## hexagonal ZnCdSe2 [P63mc, No. 186]
PBE+D4 results
remark: doubtful: it includes the strain energy of another functional's geometry
ΔEf: -0.59 eV per atom

## monoclinic AgAuNb2Sc2 [Cm, No. 8]
SevenNet-0 (machine-learned potential) results
ΔEf: -0.21 eV per atom

## HfZrW2N4 [P-6m2], 2 + 2 superlattice
MACE-MPA-0 (machine-learned potential) results
ΔEf: -0.77 eV per atom

## monoclinic Sn2ZnNa6 [C2/m, No. 12]
r²SCAN results
remark: doubtful: it includes the strain energy of another functional's geometry
ΔEf: -0.23 eV per atom

## orthorhombic Pb2Si2CGe3 [Pmm2, No. 25]
r²SCAN results
ΔEf: 0.36 eV per atom

## paraelectric hexagonal MnYO3
LDA results
ΔEf: -2.87 eV per atom

## Ti2NbVSi3Pd [Pmmm], 2 + 2 superlattice
PET-OMAD-S (machine-learned potential) results
ΔEf: -0.55 eV per atom

## MoTe2, two-dimensional structure
rev-vdW-DF2 results
ΔEf: -0.17 eV per atom

## orthorhombic ZnBiHf [Pmmn, No. 59], m/n superlattice, m = 2, n = 2
r²SCAN results
ΔEf: 0.02 eV per atom

## monoclinic AlVScAs [Pm, No. 6]
optB86b-vdW results
remark: doubtful: it includes the strain energy of another functional's geometry
ΔEf: -0.40 eV per atom

## orthorhombic NbTaCS [Imm2, No. 44]
GGA-PBEsol results
ΔEf: -0.75 eV per atom

## monoclinic Ga3Al3P4As2 [Cm, No. 8], m/n superlattice, m = 1, n = 1
MACE-MPA-0 (machine-learned potential) results
ΔEf: -0.49 eV per atom

## NaAgIn2Se4 [I-4], 1 + 1 superlattice
LDA results
remark: doubtful: it includes the strain energy of another functional's geometry
ΔEf: -0.55 eV per atom

## LiAl3 [I4/mmm]
r²SCAN results
ΔEf: -0.08 eV per atom

## Zn4SSe2Te [I-42m]
GGA-PBE results
ΔEf: -0.65 eV per atom

## trigonal CuNiCo [P3m1, No. 156]
RPBE results
remark: doubtful: it includes the strain energy of another functional's geometry
ΔEf: 0.07 eV per atom

## orthorhombic SnCsClIBr [Pmmm, No. 47], m/n superlattice, m = 2, n = 2
AM05 results
ΔEf: -1.35 eV per atom

## trigonal GaAlIn4As4Sb2 [P3m1, No. 156], m/n superlattice, m = 2, n = 2
optB88-vdW results
remark: doubtful: it includes the strain energy of another functional's geometry
ΔEf: -0.20 eV per atom

## trigonal ReTiS2TeSe [P3m1, No. 156], m/n superlattice, m = 1, n = 1
rev-vdW-DF2 results
ΔEf: -0.61 eV per atom

## orthorhombic In4P2SbAs [Pmm2, No. 25], m/n superlattice, m = 2, n = 2
GGA-PBEsol results
ΔEf: -0.14 eV per atom

## tetragonal CrZrN2 [P4/mmm, No. 123]
GGA-PBE results
ΔEf: -1.04 eV per atom

## rhombohedral CdSnSeS [R3m, No. 160], m/n superlattice, m = 1, n = 1
PET-OMat-S (machine-learned potential) results
ΔEf: -0.45 eV per atom

## tetragonal In2CuAgSe4 [I-4, No. 82]
LDA results
ΔEf: -0.38 eV per atom

## tetragonal Sn2KCsI6 [P4/mmm, No. 123], m/n superlattice, m = 2, n = 2
GGA-PBE results
ΔEf: -1.00 eV per atom